{"formula": "vanadium platinum carbide V₃PtC", "sg": "R3̄m", "xc": "r2SCAN", "electrons per atom (filled shells, V 3d)": 3.8, "band centre from the Fermi level (filled shells, V 3d) [eV]": -2.28, "electrons per atom (filled shells, Pt 5d)": 8.9, "band centre from the Fermi level (filled shells, Pt 5d) [eV]": -3.75, "electrons per atom (filled shells, C 2p)": 3.4, "band centre from the Fermi level (filled shells, C 2p) [eV]": -4.49}
{"formula": "RbY₆C₂Br₁₂", "sg": "P1̄", "xc": "r²SCAN+rVV10", "electrons per atom (filled shells, Rb 4p)": 6.0, "band centre from the valence band top (filled shells, Rb 4p) [eV]": -12.43, "electrons per atom (filled shells, Y 4d)": 1.9, "electrons per atom (filled shells, C 2p)": 3.2, "electrons per atom (filled shells, Br 4p)": 5.4, "band centre from the valence band top (filled shells, Br 4p) [eV]": -4.37}
{"formula": "Ba₆AuP₂I₃", "sg": "C2/m", "xc": "r²SCAN+rVV10", "electrons per atom (filled shells, Ba 5p)": 6.0, "band centre from the Fermi level (filled shells, Ba 5p) [eV]": -14.40, "electrons per atom (filled shells, Au 5d)": 9.8, "band centre from the Fermi level (filled shells, Au 5d) [eV]": -4.76, "electrons per atom (filled shells, P 3p)": 5.0, "band centre from the Fermi level (filled shells, P 3p) [eV]": -1.96}
{"formula": "Ca₅Ge₂Bi", "sg": "I4/mcm", "xc": "r2SCAN", "electrons per atom (filled shells, Ge 4s)": 1.7, "band centre from the valence band top (filled shells, Ge 4s) [eV]": -8.17, "electrons per atom (filled shells, Ge 4p)": 4.1, "band centre from the valence band top (filled shells, Ge 4p) [eV]": -1.88, "electrons per atom (filled shells, Bi 6s)": 1.8, "band centre from the valence band top (filled shells, Bi 6s) [eV]": -11.01}
{"formula": "Pu₂(CN₂)N₂", "sg": "P3̄m1", "xc": "r2SCAN", "electrons per atom (filled shells, N 2p)": 3.8, "band centre from the valence band top (filled shells, N 2p) [eV]": -3.63}
{"formula": "strontium bismuth arsenide Sr₅Bi₂As", "sg": "Pnma", "xc": "r²SCAN+rVV10", "electrons per atom (filled shells, Bi 6s)": 1.8, "band centre from the valence band top (filled shells, Bi 6s) [eV]": -10.36, "electrons per atom (filled shells, Bi 6p)": 4.9, "band centre from the valence band top (filled shells, Bi 6p) [eV]": -1.80, "electrons per atom (filled shells, As 4s)": 1.8, "band centre from the valence band top (filled shells, As 4s) [eV]": -10.22}
{"formula": "Cs2Ni2US4", "sg": "C2/m", "xc": "r2SCAN", "electrons per atom (filled shells, Cs 5p)": 5.9, "band centre from the Fermi level (filled shells, Cs 5p) [eV]": -9.91, "electrons per atom (filled shells, Ni 3d)": 8.8, "band centre from the Fermi level (filled shells, Ni 3d) [eV]": -1.87, "electrons per atom (filled shells, U 6d)": 2.5, "electrons per atom (filled shells, U 5f)": 3.0}
{"formula": "Ti-V-Sn compound TiV₆Sn₆", "sg": "P6/mmm", "xc": "r2SCAN", "electrons per atom (filled shells, Ti 3d)": 3.0, "band centre from the Fermi level (filled shells, Ti 3d) [eV]": -1.39, "electrons per atom (filled shells, V 3d)": 4.0, "band centre from the Fermi level (filled shells, V 3d) [eV]": -1.73, "electrons per atom (filled shells, Sn 5s)": 1.4, "band centre from the Fermi level (filled shells, Sn 5s) [eV]": -7.90}
{"formula": "rubidium silver copper chloride Rb₃Ag₂CuCl₈", "sg": "C2/m", "xc": "r²SCAN+U+rVV10", "electrons per atom (filled shells, Rb 4p)": 6.0, "band centre from the valence band top (filled shells, Rb 4p) [eV]": -9.19, "electrons per atom (filled shells, Ag 4d)": 9.7, "band centre from the valence band top (filled shells, Ag 4d) [eV]": -2.39, "electrons per atom (filled shells, Cu 3d)": 9.4, "band centre from the valence band top (filled shells, Cu 3d) [eV]": -3.43}
{"formula": "U2Cu4As5", "sg": "I4/mmm", "xc": "r2SCAN", "electrons per atom (filled shells, U 6d)": 2.7, "electrons per atom (filled shells, U 5f)": 3.0, "band centre from the Fermi level (filled shells, U 5f) [eV]": -0.78, "electrons per atom (filled shells, Cu 3d)": 9.7, "band centre from the Fermi level (filled shells, Cu 3d) [eV]": -3.27, "electrons per atom (filled shells, As 4s)": 1.5}
{"formula": "SnSb₃(PO₄)₄", "sg": "Pm", "xc": "r2SCAN", "electrons per atom (filled shells, Sb 5p)": 1.4, "band centre from the valence band top (filled shells, Sb 5p) [eV]": -4.68, "electrons per atom (filled shells, P 3p)": 1.1, "band centre from the valence band top (filled shells, P 3p) [eV]": -6.11, "electrons per atom (filled shells, O 2p)": 5.0, "band centre from the valence band top (filled shells, O 2p) [eV]": -3.96}
{"formula": "sodium copper fluoride NaCu₃F₈", "sg": "C2/m", "xc": "r2SCAN", "electrons per atom (filled shells, Cu 3d)": 9.0, "band centre from the valence band top (filled shells, Cu 3d) [eV]": -3.13, "electrons per atom (filled shells, F 2p)": 5.7, "band centre from the valence band top (filled shells, F 2p) [eV]": -4.27}
{"formula": "Ba₆GeP₂", "sg": "C2/m", "xc": "r²SCAN+rVV10", "electrons per atom (filled shells, Ba 5p)": 6.0, "band centre from the valence band top (filled shells, Ba 5p) [eV]": -14.03, "electrons per atom (filled shells, Ge 4s)": 1.8, "band centre from the valence band top (filled shells, Ge 4s) [eV]": -6.99, "electrons per atom (filled shells, Ge 4p)": 4.3, "band centre from the valence band top (filled shells, Ge 4p) [eV]": -0.75}
{"formula": "RaFeAsO", "sg": "P4/nmm", "xc": "r2SCAN", "electrons per atom (filled shells, O 2p)": 5.3, "band centre from the Fermi level (filled shells, O 2p) [eV]": -1.09}
{"formula": "LuNpON", "sg": "Pmma", "xc": "r2SCAN", "electrons per atom (filled shells, Lu 5d)": 1.4, "band centre from the Fermi level (filled shells, Lu 5d) [eV]": -3.90, "electrons per atom (filled shells, Lu 4f)": 14, "band centre from the Fermi level (filled shells, Lu 4f) [eV]": -4.74, "electrons per atom (filled shells, Np 6d)": 1.7, "band centre from the Fermi level (filled shells, Np 6d) [eV]": -3.30}
{"formula": "rubidium iron selenide Rb₃FeSe₄", "sg": "C2", "xc": "r²SCAN+rVV10", "electrons per atom (filled shells, Rb 4p)": 6.0, "band centre from the valence band top (filled shells, Rb 4p) [eV]": -10.94, "electrons per atom (filled shells, Fe 3d)": 6.3, "band centre from the valence band top (filled shells, Fe 3d) [eV]": -3.70, "electrons per atom (filled shells, Se 4p)": 4.9, "band centre from the valence band top (filled shells, Se 4p) [eV]": -1.95}
{"formula": "LaY2Bi2", "sg": "P4/mbm", "xc": "r²SCAN+rVV10", "electrons per atom (filled shells, Bi 6s)": 1.6, "band centre from the Fermi level (filled shells, Bi 6s) [eV]": -11.23, "electrons per atom (filled shells, Bi 6p)": 3.7, "band centre from the Fermi level (filled shells, Bi 6p) [eV]": -2.84}
{"formula": "lanthanum silver antimonide La₅Ag₂Sb", "sg": "I4/mcm", "xc": "r2SCAN", "electrons per atom (filled shells, La 5d)": 2.3, "band centre from the Fermi level (filled shells, La 5d) [eV]": -1.42, "electrons per atom (filled shells, La 4f)": 0.1, "band centre from the Fermi level (filled shells, La 4f) [eV]": -1.27, "electrons per atom (filled shells, Ag 4d)": 9.7, "band centre from the Fermi level (filled shells, Ag 4d) [eV]": -5.18}
{"formula": "Ca₄SiN", "sg": "Cmcm", "xc": "r²SCAN+rVV10", "electrons per atom (filled shells, Si 3p)": 4.3, "band centre from the valence band top (filled shells, Si 3p) [eV]": -1.21, "electrons per atom (filled shells, N 2p)": 4.9, "band centre from the valence band top (filled shells, N 2p) [eV]": -2.30}
{"formula": "Ba-Sr compound BaSr₅", "sg": "C2/m", "xc": "r2SCAN", "electrons per atom (filled shells, Ba 5p)": 6.0, "band centre from the Fermi level (filled shells, Ba 5p) [eV]": -14.64}
{"formula": "iridium molybdenum telluride IrMoTe₄", "sg": "P1", "xc": "r²SCAN+rVV10", "electrons per atom (filled shells, Ir 5d)": 8.0, "band centre from the valence band top (filled shells, Ir 5d) [eV]": -3.68, "electrons per atom (filled shells, Mo 4d)": 5.4, "band centre from the valence band top (filled shells, Mo 4d) [eV]": -2.74, "electrons per atom (filled shells, Te 5s)": 1.8, "band centre from the valence band top (filled shells, Te 5s) [eV]": -11.88}
{"formula": "sodium platinum oxide Na₄PtO₄", "sg": "C2/m", "xc": "r2SCAN", "electrons per atom (filled shells, Pt 5d)": 7.7, "band centre from the valence band top (filled shells, Pt 5d) [eV]": -4.33, "electrons per atom (filled shells, O 2p)": 5.1, "band centre from the valence band top (filled shells, O 2p) [eV]": -2.77}
{"formula": "strontium copper nitride Sr₃CuN₂", "sg": "C2/c", "xc": "r2SCAN", "electrons per atom (filled shells, Cu 3d)": 9.5, "band centre from the valence band top (filled shells, Cu 3d) [eV]": -3.31, "electrons per atom (filled shells, N 2p)": 4.7, "band centre from the valence band top (filled shells, N 2p) [eV]": -2.50}
{"formula": "calcium lanthanum nitride Ca₂La₂N₃", "sg": "C2/m", "xc": "r2SCAN", "electrons per atom (filled shells, La 5d)": 1.6, "band centre from the valence band top (filled shells, La 5d) [eV]": -2.12, "electrons per atom (filled shells, La 4f)": 0.2, "band centre from the valence band top (filled shells, La 4f) [eV]": -1.66, "electrons per atom (filled shells, N 2p)": 4.3, "band centre from the valence band top (filled shells, N 2p) [eV]": -1.90}
{"formula": "silver cadmium fluoride Ag₂CdF₆", "sg": "P1̄", "xc": "r2SCAN", "electrons per atom (filled shells, Ag 4d)": 9.3, "band centre from the valence band top (filled shells, Ag 4d) [eV]": -2.08, "electrons per atom (filled shells, Cd 4d)": 10, "band centre from the valence band top (filled shells, Cd 4d) [eV]": -5.82, "electrons per atom (filled shells, F 2p)": 5.7, "band centre from the valence band top (filled shells, F 2p) [eV]": -2.99}
{"formula": "K5Ce2(SO4)6·H2O", "sg": "Cc", "xc": "r²SCAN+U", "electrons per atom (filled shells, Ce 4f)": 0.9, "band centre from the Fermi level (filled shells, Ce 4f) [eV]": -1.03}
{"formula": "Bi7O4(PO4)4", "sg": "P-1", "xc": "r2SCAN", "electrons per atom (filled shells, O 2p)": 4.9, "band centre from the valence band top (filled shells, O 2p) [eV]": -5.39}
{"formula": "lanthanum europium vanadium oxide LaEu₃V₄O₁₆", "sg": "C222", "xc": "r2SCAN", "electrons per atom (filled shells, Eu 4f)": 6.1, "band centre from the valence band top (filled shells, Eu 4f) [eV]": -0.91, "electrons per atom (filled shells, V 3d)": 2.9, "band centre from the valence band top (filled shells, V 3d) [eV]": -3.10, "electrons per atom (filled shells, O 2p)": 4.7, "band centre from the valence band top (filled shells, O 2p) [eV]": -2.05}
{"formula": "silver rhodium vanadium selenide Ag₂RhV₂Se₆", "sg": "P1̄", "xc": "r2SCAN", "electrons per atom (filled shells, Ag 4d)": 9.8, "band centre from the valence band top (filled shells, Ag 4d) [eV]": -3.95, "electrons per atom (filled shells, Rh 4d)": 7.9, "band centre from the valence band top (filled shells, Rh 4d) [eV]": -2.86, "electrons per atom (filled shells, V 3d)": 3.7, "band centre from the valence band top (filled shells, V 3d) [eV]": -1.98}
{"formula": "cesium vanadium sulfide CsV₄S₈", "sg": "C2", "xc": "r2SCAN", "electrons per atom (filled shells, Cs 5p)": 6.0, "band centre from the valence band top (filled shells, Cs 5p) [eV]": -8.53, "electrons per atom (filled shells, V 3d)": 3.7, "band centre from the valence band top (filled shells, V 3d) [eV]": -2.50, "electrons per atom (filled shells, S 3p)": 4.6, "band centre from the valence band top (filled shells, S 3p) [eV]": -3.11}
{"formula": "Pb2UCl8", "sg": "C2/m", "xc": "r²SCAN+rVV10", "electrons per atom (filled shells, Cl 3p)": 5.4, "band centre from the valence band top (filled shells, Cl 3p) [eV]": -3.06}
{"formula": "C13H9N4S3", "sg": "P-1", "xc": "r²SCAN+rVV10", "electrons per atom (filled shells, H 1s)": 0.7}